Computed values

optB88-vdW//r2SCAN+rVV10 run on bare Ru(0001) slab, reaction Ta(NtBu)(NMe2)3 → C10H26N4Ta* + H* (by C-H scission; Ta(NtBu)(NMe2)3 = (tert-butylimido)tris(dimethylamido)tantalum) at a full inhibitor layer of butanethiol (bound by BuSH → C4H9S* + ½ H2; 5.7 per nm²), less one molecule per cell,, slab cell with a surface area of 1.57 nm² (remark: not checked against measurements) finished: reaction energy from the separated reactants to the adsorbed products = 1.07 eV
r2SCAN+rVV10 run on bare Mo(110), reaction MoF6 → MoF5* + F* at a full inhibitor layer of pyridine (bound by pyridine → C5H4N* + ½ H2; 4.6 per nm²), 1.54 nm² cell (remark: not checked against measurements) finished: reaction energy from the separated reactants to the adsorbed products = -1.74 eV
rev-vdW-DF2//r2SCAN+rVV10 run on clean TiN (100) facet, reaction Hf(MeCp)2Me2 → C14H19Hf* + H* (by C-H scission, on the surface's metal atoms; Hf(MeCp)2Me2 = dimethylbis(methylcyclopentadienyl)hafnium), slab cell with a surface area of 1.78 nm² (remark: not checked against measurements; other bonds change too) finished: reaction energy to the adsorbed products relative to the separated reactants (annealed surface) = -0.53 eV
optB88-vdW//r2SCAN+rVV10 run on amorphous HfO2 with 6.7 OH per nm², reaction O-H* + HfCpCl3 → O-Hf(C5H5)Cl2* + HCl (HfCpCl3 = trichloro(cyclopentadienyl)hafnium) at a full inhibitor layer of butanethiol (bound by BuSH + OH* → C4H9S* + H2O; 3.3 per nm²), 1.19 nm² cell (remark: not checked against measurements; one patch of a glass that a learned potential made) finished: ΔE, separated reactants → separated products = -0.41 eV
rev-vdW-DF2//r2SCAN+rVV10 run on Si0.5Ge0.5(100) with OH on the Si end and H on the Ge end of each dimer, placed on alternate sides of the row, reaction Ge-H* + MoOCl4 → Ge-Cl* + MoHOCl3, slab cell with a surface area of 1.22 nm² (remark: not checked against measurements; one random arrangement of the alloy) finished: reaction energy from the separated reactants to the adsorbed products = -0.87 eV, ΔE, separated reactants → separated products = -0.26 eV, byproduct desorption energy, E_des = 0.61 eV
r2SCAN+rVV10 run on bare Cu(111) slab, reaction HfCp2Me2 → Hf(C5H5)2Me* + Me* (HfCp2Me2 = bis(cyclopentadienyl)dimethylhafnium) at a full inhibitor layer of acetic acid (bound by AcOH → C2H3O2* + ½ H2; 6.7 per nm²), less one molecule per cell,, slab cell with a surface area of 1.48 nm² (remark: not checked against measurements; the inhibitors move aside, over an unknown barrier) finished: reaction energy from the separated reactants to the adsorbed products = 0.60 eV
rev-vdW-DF2//r2SCAN+rVV10 run on bare W(110) slab, reaction MoCl5 → MoCl4* + Cl* at a full inhibitor layer of (dimethylamino)dimethyl(3,3,3-trifluoropropyl)silane (bound by SiMe2(C2H4CF3)(NMe2) → SiC6H13NF3* + CH3*; 1.3 per nm²), less one molecule per cell,, slab cell with a surface area of 1.48 nm² (remark: not checked against measurements; other bonds change too) finished: reaction energy from the separated reactants to the adsorbed products = -7.74 eV
HSE06-D3(BJ)//r2SCAN+rVV10 run on amorphous Si3N4 with F and NH surface densities of 4.3 and 4.3 nm⁻², respectively, reaction N-H* + Hf(MeCp)2Me(OMe) → N-Hf(MeCp)2Me* + MeOH (Hf(MeCp)2Me(OMe) = methoxo(methyl)bis(methylcyclopentadienyl)hafnium), slab cell with a surface area of 1.16 nm² (remark: not checked against measurements; its edge-sharing tetrahedra may be unusually reactive; one patch of a glass that a learned potential made; the slab has a lower form) finished: reaction energy from the separated reactants to the adsorbed products = -0.79 eV, ΔE, separated reactants → separated products = -0.25 eV, byproduct desorption energy, E_des = 0.54 eV
r2SCAN+rVV10 run on bare Co(0001) slab, reaction [C4H10O3P]* + HfCl4 → Cl* + [C4H10O3P]HfCl3* at a full inhibitor layer of butylphosphonic acid (bound by BuPO3H2 → PC4H10O3* + ½ H2; 5.4 per nm²), less one molecule per cell,, slab cell with a surface area of 1.47 nm² (remark: not checked against measurements) finished: reaction energy from the separated reactants to the adsorbed products = -1.33 eV
rev-vdW-DF2//r2SCAN+rVV10 run on hydroxylated wurtzite ZnO(0001), with 5.6 bridging OH per nm², reaction [C6H6N]* + HfCl4 → Cl* + [C6H6N]HfCl3 at a full inhibitor layer of aniline (bound by aniline + OH* → C6H6N* + H2O; 4.9 per nm²), less one molecule per cell,, 1.44 nm² cell (remark: not checked against measurements; the polar slab has an unscreened field) finished: ΔE, separated reactants → separated products = 0.45 eV
optB88-vdW//r2SCAN+rVV10 run on amorphous WO3 with 4.1 OH/nm² (model of the native oxide on W), reaction C6H11* + H2 → C6H12 + H* at a full inhibitor layer of 3-hexyne (bound by hexyne + H* → C6H11*; 2.7 per nm²), slab cell with a surface area of 1.46 nm² (remark: r2SCAN+rVV10 missed its lab check on layers' densities and losses; one patch of a glass that a learned potential made) finished: reaction energy from the separated reactants to the adsorbed products = -0.33 eV, ΔE, separated reactants → separated products = -0.02 eV, byproduct desorption energy, E_des = 0.31 eV
r2SCAN+rVV10 run on (NH2 + H)/Si(100)-(2×1) (1 NH2 and 1 H per dimer, all NH2 on the same side of the row), reaction Si-H* + MoO2Cl2 → Si-(MoO2Cl2·H)*, slab cell with a surface area of 1.18 nm² (remark: not checked against measurements) finished: reaction energy from the separated reactants to the adsorbed products = -1.35 eV
r2SCAN+rVV10 run on α-cristobalite SiO2(101) with 4.9 Cl per nm², reaction Cl* + Hf(NEtMe)4 → NEtMe* + HfCl(NEtMe)3 (Hf(NEtMe)4 = tetrakis(ethylmethylamido)hafnium), 1.63 nm² cell (remark: not checked against measurements) finished: ΔE, separated reactants → separated products = -1.05 eV, annealed-surface reaction energy, separated reactants to separated products = -1.16 eV
rev-vdW-DF2//r2SCAN+rVV10 run on amorphous MoO3 slab with a surface OH density of 4.1 per nm², modeling the native oxide on molybdenum, reaction O-H* + Ru(tmm)(CO)3 → O-Ru(CO)3(tmm·H)* (Ru(tmm)(CO)3 = tricarbonyl(trimethylenemethane)ruthenium) at a full inhibitor layer of pyridine (bound by pyridine → C5H4N* + H*; 2.0 per nm²), less one molecule per cell,, slab cell with a surface area of 1.46 nm² (remark: not checked against measurements; one patch of a glass that a learned potential made) finished: reaction energy from the separated reactants to the adsorbed products = -0.79 eV
rev-vdW-DF2//r2SCAN+rVV10 run on clean amorphous Al2O3, reaction [C6H6N]* + HfCl4 → Cl* + [C6H6N]HfCl3 at a full inhibitor layer of aniline (bound by aniline → C6H6N* + H*; 2.7 per nm²), slab cell with a surface area of 1.11 nm² (remark: not checked against measurements; one patch of a glass that a learned potential made) finished: ΔE, separated reactants → separated products = 0.28 eV
r2SCAN+rVV10 run on hydroxylated hexagonal La2O3(0001) (10.0 OH/nm²), reaction MoO2Cl2 → MoO2Cl* + Cl*, slab cell with a surface area of 1.20 nm² (remark: not checked against measurements; other bonds change too; the product is barely a minimum; the slab has a lower form; the surface has many forms, and lower ones may exist) finished: reaction energy from the separated reactants to the adsorbed products = -3.08 eV
RPBE//r2SCAN+rVV10 run on bare cubic TaN(100), distorted, reaction MoO2Br2 → MoO2Br* + Br*, slab cell with a surface area of 1.54 nm² (remark: not checked against measurements; a structure isn't fully relaxed; its electronic state is in doubt; other bonds change too; the ideal slab's distortion is peculiar to this cell) finished: reaction energy to the adsorbed products relative to the separated reactants (annealed surface) = -3.78 eV
RPBE//r2SCAN+rVV10 run on bare Ta(110), reaction RuO4 → Ru* + O* + O* + O* + O* (in which further bonds part too), 1.23 nm² cell (remark: not checked against measurements; other bonds change too) finished: reaction energy from the separated reactants to the adsorbed products = -13.56 eV
r2SCAN+rVV10 run on clean C54-TiSi2(001) surface, reaction C5H4N* + H2 → pyridine + H* at a full inhibitor layer of pyridine (bound by pyridine → C5H4N* + H*; 3.8 per nm²), slab cell with a surface area of 1.57 nm² (remark: this method missed its lab check on layers' densities and losses; other bonds change too; the slab has a lower form) finished: reaction energy from the separated reactants to the adsorbed products = 0.50 eV, ΔE, separated reactants → separated products = 1.83 eV, byproduct desorption energy, E_des = 1.33 eV
optB88-vdW//r2SCAN+rVV10 run on AlN(0001), with NH2 on three in four of the top Al atoms and NH3 on the rest, carrying the product of N-H* + Ru(dmpd)2 → N-Ru(dmpd)* + Hdmpd, reaction Ru(dmpd)* + H2 → RuH* + Hdmpd, 1.00 nm² cell (remark: not checked against measurements; the polar slab has an unscreened field; the precursor's own reaction is doubtful; the reference surface relaxed to a lower form) finished: reaction energy from the separated reactants to the adsorbed products = 0.49 eV
rev-vdW-DF2//r2SCAN+rVV10 run on 4H-SiC(0001) slab with every top-layer silicon atom terminated by one hydrogen atom, reaction Si-H* + Mo(PhEt)2 → Si-Mo(PhEt)(PhEt·H)* (Mo(PhEt)2 = bis(ethylbenzene)molybdenum), slab cell with a surface area of 0.98 nm² (remark: not checked against measurements; a structure isn't fully relaxed; on the hexagonally stacked one of this polytype's two terraces; other bonds change too) finished: reaction energy from the separated reactants to the adsorbed products = 2.33 eV